Simulation summary

Compound  Symmetry  measured  Theory  Result
cubic thallium platinum chloride (Tl2PtCl6)  Fm-3m, #225  -  r2SCAN+rVV10  net magnetic moment 0.00 μB/atom
tetragonal barium bismuth iodide (BaBiI)  P4/nmm, #129  -  r2SCAN, from the optical spectrum  plasma energy of the free electrons 4.75 eV
orthorhombic titanium tin oxide (TiSnO4)  Cmm2, #35  -  r²SCAN  volume 11.3 Å³/atom
orthorhombic Zn2PoO3Cl2  Pna21, #33  -  r2SCAN+rVV10  density 5.46 g/cm³; cohesive energy 3.46 eV/atom
monoclinic calcium gold chloride (CaAuCl3)  P2/m, #10  -  HSE06, on the structure from r2SCAN+rVV10, of the electrons alone, at long wavelengths  birefringence in HSE06 0.200; refractive index in HSE06 1.705
MgCN2  R-3m  -  r2SCAN, of the electrons alone  refractive index 1.791; birefringence 0.505
orthorhombic lead tin sulfide (PbSnS2)  Pmc21, #26  PbSnS2 (Pnma): optical gap 1.05 eV  r2SCAN+rVV10  calculated band gap 0.99 eV
orthorhombic ZrGe2TeF6  Amm2, #38  -  HSE06  calculated band gap 2.57 eV
orthorhombic Sr(PF6)Cl  Pnma, #62  -  HSE06  calculated band gap 7.33 eV
tetragonal potassium strontium arsenide (K3Sr2As3)  I4cm, #108  -  r2SCAN+rVV10  calculated band gap 0.71 eV
orthorhombic intermetallic IrCuAl2  Cmme, #67  -  r²SCAN  volume 13.3 Å³/atom
orthorhombic cesium lanthanum niobium oxide (CsLaNb2O7)  Pmc21, #26  -  r²SCAN  calculated band gap 2.68 eV
tetragonal intermetallic Zr2Ta5In  P4/mmm, #123  -  r²SCAN  density 12.66 g/cm³; cohesive energy 6.77 eV/atom; states at Fermi level 1.11 per eV per atom
rhombohedral NaOH  R3m, #160  NaOH (Cmcm): density 2.03 g/cm³  r²SCAN  density 2.22 g/cm³
orthorhombic thallium bismuth fluoride (Tl2BiF5)  Amm2, #38  -  r2SCAN+rVV10  energy above competing phases 41 meV/atom
macedonite (PbTiO3)  -  -  HSE06  calculated band gap 2.93 eV
cubic intermetallic Ca8Pd7  Pm-3m, #221  -  r²SCAN  volume 23.0 Å³/atom
rhombohedral K2(NO3)I  R32, #155  -  r²SCAN  density 2.47 g/cm³; energy above competing phases 31 meV/atom; cohesive energy 3.52 eV/atom
orthorhombic intermetallic LaZn2  Imma, #74  -  isotropic Eliashberg theory in PBEsol  superconducting temperature by isotropic Eliashberg theory 3.9 K
tetragonal PbBrCl  P4/nmm, #129  -  HSE06  calculated least direct gap 3.94 eV
TaSe4  Cccm  -  r²SCAN  formation energy -0.54 eV/atom
Bi2SiO5  Cmc21  -  r²SCAN  calculated least direct gap 3.31 eV
orthorhombic thorium vanadium boride (ThVB4)  Cmmm, #65  -  r²SCAN  shear modulus 192.2 GPa; Young's modulus 442 GPa
monoclinic zirconium tantalum telluride (ZrTaTe6)  P21/m, #11  -  r2SCAN+rVV10  formation energy -0.57 eV/atom